Computed values

aqueous-phase attack of the HF2⁻ ion that cleaves the Si–N bond of SiF3-N(SiH3)2 (a cluster representing silicon nitride), 2 additional explicit waters, etchant concentration 1 mol/L, associative mechanism, alternative to the lowest-energy path located | ωB97M-V/SMD//B3LYP-D4 (remark: this method missed its lab check; ωB97M-V's Si-N barriers are far below those from measured etch rates) | Gibbs energy barrier at 25 °C (largest rise from the reactants or any minimum reached first) 39.2 kJ/mol
trigonal W2C in P-31m, No. 162, indium diffusion via vacancies, substituting for W, as a complex with a vacant W site | RPBE on r²SCAN geometries (remark: the same calculation in r2SCAN missed its lab check) | activation energy of diffusion at a fixed vacancy concentration 2.71 eV